{"formula": "CuCa2Sb2", "sg": "Cmc21, orthorhombic", "xc": "r2SCAN+rVV10", "ΔHf [eV per atom]": -0.81}
{"formula": "Ni9Sb2As", "sg": "P4/mmm, tetragonal", "xc": "DFT (r2SCAN)", "incompressibility [GPa]": 186}
{"formula": "AlCuPd4", "sg": "C2/m, monoclinic", "xc": "DFT (r2SCAN)", "ΔHf [eV per atom]": -0.49}
{"formula": "Bi6O5F8", "sg": "P1", "xc": "DFT (r2SCAN)", "ΔHf [eV per atom]": -2.05}
{"formula": "CaCuGeO4·H2O", "sg": "P21/c, monoclinic", "xc": "DFT (r2SCAN)", "pressure coefficient of the band gap dE_g/dP [meV/GPa]": 10.5, "calculated hydrostatic deformation potential of the gap (dE_g/dlnV) [eV]": -0.88, "calculated dE_g^dir/d ln V [eV]": -1.26, "normalized volume derivative of the magnetic moment, (V/M)(dM/dV)": -0.05, "bulk modulus (K) [GPa]": 83.8}
{"formula": "SmPm2Cs3Te6", "sg": "C2/m, monoclinic", "xc": "r2SCAN+rVV10", "remark": "4f levels left out", "calculated smallest direct band-gap energy Eg,dir [eV]": 2.02, "calculated band gap including spin-orbit coupling [eV]": 1.20, "calculated spin-orbit-corrected direct band-gap energy [eV]": 1.89}
{"formula": "LiBiInO4", "sg": "Imma", "xc": "hybrid DFT (HSE06)", "calculated band gap including spin-orbit coupling [eV]": 0.00}
{"formula": "GaY8Te4Se3", "sg": "R-3m, rhombohedral", "xc": "r2SCAN+rVV10", "dip position in the reflection spectrum [nm]": 410, "R_min at the reflectivity dip [%]": 22}
{"formula": "IrSrBa3O6", "sg": "R-3c, rhombohedral", "xc": "hybrid DFT (HSE06)", "max. abs. magnetic moment per Ir atom (within atomic spheres) [μ_B]": 0.52}
{"formula": "Cd2Cs2SeS2", "sg": "C2/m, monoclinic", "xc": "r2SCAN+rVV10", "average volume per atom [Å³ per atom]": 32.2}
{"formula": "Mg3Ni20P6", "sg": "Fm-3m", "xc": "DFT (r2SCAN)", "Im ε_inter at ħω = 3 eV": 12, "Im ε_inter at ħω = 5 eV": 6.3}
{"formula": "Rh2NiMn3As3", "sg": "Amm2, orthorhombic", "xc": "DFT (r2SCAN)", "ΔHf [eV per atom]": -0.47}
{"formula": "Al3Mg4", "sg": "P63/m, hexagonal", "xc": "DFT (r2SCAN)", "hyperbolic bandwidth [eV]": 0.00, "average interband ε₂ between 800 and 2500 nm": 80}
{"formula": "GaMoIr2", "sg": "P4/mmm, tetragonal", "xc": "DFT (r2SCAN)", "Ga 4p orbital occupancy per atom": 2.3, "EF-referenced center of mass of the occupied Ga 4p partial DOS [eV]": -5.39}
{"formula": "Mg2GeSe4", "sg": "Pnma, orthorhombic", "xc": "hybrid DFT (HSE06)", "calculated smallest direct band-gap energy Eg,dir [eV]": 2.57, "calculated band gap including spin-orbit coupling [eV]": 2.36, "observed": "band gap 2.02 eV (orthorhombic, single crystal)"}
{"formula": "Sn2Ga4Sr", "sg": "C2/c, monoclinic", "xc": "DFT (r2SCAN)", "D(EF) with spin-orbit interaction [per eV per atom]": 0.23}
{"formula": "scandium oxyfluoride (ScOF)", "sg": "Pmmn, orthorhombic", "xc": "r2SCAN+rVV10 shifted to the HSE06 gap", "refractive index na at 589 nm": 1.84, "RI at 589 nm (along b)": 1.92, "index of refraction along c at a wavelength of 589 nm": 1.76}
{"formula": "Mo2AcCaO8", "sg": "I-4, tetragonal", "xc": "r2SCAN+U shifted to the HSE06 gap", "calculated absorption edge offset above Eg [eV]": 0.20, "lowest photon energy with direct absorption coefficient α_dir ≥ 10 μm⁻¹ [eV]": 4.20, "direct contribution to the absorption coefficient at 589 nm [per μm]": 0.96, "photovoltaic efficiency limit of a 0.5 μm film from direct optical transitions [%]": 12.4}
{"formula": "RhY3B7", "sg": "Cmcm, orthorhombic", "xc": "DFT (r2SCAN)", "mean atoms-in-molecules (AIM) basin volume for Y [Å³]": 13.8, "mean atoms-in-molecules (AIM) basin volume for Rh [Å³]": 14.6, "mean atoms-in-molecules (AIM) basin volume for B [Å³]": 10.5}
{"formula": "CaSbO2At", "sg": "Cmcm, orthorhombic", "xc": "DFT (r2SCAN)", "EFG tensor eigenvalue Vzz for At [×10²¹ V/m²]": 25.7, "quadrupole asymmetry parameter for astatine": 0.32}
{"formula": "Ru2ThGe2", "sg": "I4/mmm, tetragonal", "xc": "DFT (r2SCAN)", "lightness (L*)": 72, "CIELAB a*": 0.00, "b* value": 2, "CIE 1976 a,b chroma": 2}
{"formula": "MnFeAl", "sg": "P4/nmm", "xc": "DFT (r2SCAN)", "mean atoms-in-molecules (AIM) basin volume for Mn [Å³]": 14.8, "mean atoms-in-molecules (AIM) basin volume for Fe [Å³]": 14.6, "mean atoms-in-molecules (AIM) basin volume for Al [Å³]": 10.8}
{"formula": "Rh2EuP2", "sg": "I4/mmm, tetragonal", "case": "Eu-151 Mossbauer data", "xc": "DFT (r2SCAN)", "Eu Mössbauer shift δ (w.r.t. EuF3) [mm/s]": -7.2, "Mössbauer quadrupole coupling of europium [mm/s]": -4.39, "EFG tensor eigenvalue Vzz for Eu [×10²¹ V/m²]": -3.49, "quadrupole asymmetry parameter for europium": 0.00}
{"formula": "W2Cr3Ge", "sg": "R-3m", "xc": "DFT (r2SCAN)", "DOS at EF [per eV per atom]": 0.79}
{"formula": "CoNi3Si4", "sg": "Pm", "xc": "DFT (r2SCAN)", "distance between the nearest cobalt and silicon atoms [Å]": 2.24, "distance between the nearest nickel and silicon atoms [Å]": 2.25}
{"formula": "CuGdCaS3", "sg": "Cmcm, orthorhombic", "xc": "DFT (r2SCAN)", "average volume per atom [Å³ per atom]": 21.0}
{"formula": "Co2O3F", "sg": "Cmce, orthorhombic", "xc": "r2SCAN+U", "ΔHf [eV per atom]": -1.18}
{"formula": "GaCuLa", "sg": "Pnma, orthorhombic", "xc": "DFT (r2SCAN)", "DOS at EF [per eV per atom]": 0.58}
{"formula": "PtRhMg4", "sg": "C2/m, monoclinic", "xc": "DFT (r2SCAN)", "ρ × λ (worst axis) [×10⁻¹⁶ Ω m²]": 23.5}
{"formula": "TaTl5Se6", "sg": "C2/m, monoclinic", "xc": "r2SCAN+rVV10", "average net Bader charge per Tl atom [e]": 0.60, "average net Bader charge per Ta atom [e]": 1.88, "average net Bader charge per Se atom [e]": -0.81}
{"formula": "Cs2Mg2Te2Se", "sg": "C2/m", "xc": "r2SCAN+rVV10", "effective electron mass at 20° to the a direction [m_0]": 0.25, "effective mass of electrons along the crystallographic b axis [m_0]": 0.26, "me* (20° from c*) [m_0]": 0.32}
{"formula": "TiLiRbCl6", "sg": "P312, trigonal", "xc": "r2SCAN+rVV10", "highest nuclear quadrupole resonance frequency of chlorine [MHz]": 8.51}